Simulation summary

- a-InGaZnO4 (cooling rate 3 K/ps), O atom (bonded to 1 Ga and 2 Zn; to 2 Ga and 2 Zn without the defect; 2.13 Å from the defect) at an O vacancy (charge 0; the missing O was bonded to 2 In, 1 Ga and 1 Zn; nearest metals Zn at 1.5 Å, In at 1.9 Å, Ga at 2.1 Å, In at 3.0 Å and Ga at 3.6 Å): HSE06 on r2SCAN geometries (remark: such values missed their lab check; a learned potential made the glass; includes a lasting rearrangement of the glass) quadrupole coupling C_Q of ¹⁷O 6.17 MHz